Computed values

r2SCAN meta-GGA gives an O atom (bonded to 2 In and 2 Zn; 3.18 Å from the defect) at an O vacancy holding one H (charge +1; as H on metal; the missing O was bonded to 2 In and 2 Zn; nearest metals Zn at 1.7 Å, In at 2.2 Å, In at 2.5 Å, Zn at 2.7 Å and Ga at 3.2 Å) in amorphous InGaZnO_x (In/Ga/Zn molar ratio 1/1/2) (remark: such values missed their lab check; a learned potential made the glass) a quadrupole coupling C_Q of ¹⁷O of 2.09 MHz and a field-gradient asymmetry η of 0.29.